Computed values

AlKPH [P6<sub>3</sub>mc, hexagonal] by DFT-PBEsol → VRH shear modulus G 27.32 GPa, Hill-averaged Young's modulus 67.22 GPa, C<sub>11</sub> 96.71 GPa, C<sub>12</sub> 35.17 GPa, C<sub>13</sub> 19.70 GPa
Rh-Pd-Al compound Rh<sub>2</sub>PdAl<sub>3</sub> [P4/mmm, tetragonal] by optB88-vdW → density of states within about 0.2 eV of the Fermi energy 0.342 states/eV per atom
GaNb<sub>4</sub>GeC<sub>2</sub> [P-6m2, hexagonal] by PET-OMat-S (machine-learned potential) → VRH shear modulus G 106.2 GPa, Hill-averaged Young's modulus 267.2 GPa, C<sub>11</sub> 302.9 GPa, C<sub>12</sub> 104.0 GPa, C<sub>13</sub> 139.3 GPa, C<sub>33</sub> 287.5 GPa
lithium aluminum tantalum oxide (LiAl<sub>2</sub>TaO<sub>6</sub>) [Pnnm, orthorhombic] by AK13 → calculated VBM–CBM gap 4.4 eV
V-Cr compound V<sub>3</sub>Cr [Fm-3m, cubic], in the unit cell of V<sub>3</sub>Mo by DFT-PBEsol (remark: doubtful) → density of states within about 0.2 eV of the Fermi energy 1.568 states/eV per atom, mean carrier speed at the Fermi energy 3.647 10⁵ m/s, max. atomic spin moment m<sub>s</sub> 0.000 μ_B
cadmium tin selenide (CdSnSe<sub>2</sub>) [P4/mmm, tetragonal], in the unit cell of PbSnSe<sub>2</sub> by SevenNet-l3i5 (machine-learned potential) → wavenumber of the lowest-lying optical phonon at the Brillouin zone centre (negative if imaginary) -88.74 cm^-1
magnesium zinc mercury oxide (Mg<sub>4</sub>ZnHgO<sub>6</sub>) [C2/m, monoclinic] by DFT-r2SCAN (remark: doubtful: the cell and its end members may not have kept one structure) → enthalpy of mixing ΔH<sub>mix</sub> from the C2/m end members Mg<sub>5</sub>HgO<sub>6</sub> and Zn<sub>5</sub>HgO<sub>6</sub> -3.429 meV/atom
magnesium lanthanum silicide (Mg<sub>4</sub>LaSi<sub>3</sub>) [P4/mmm, tetragonal], in the unit cell of Mg<sub>4</sub>LaGa<sub>3</sub> by DFT-HSE06 → density of states within about 0.2 eV of the Fermi energy 0.247 states/eV per atom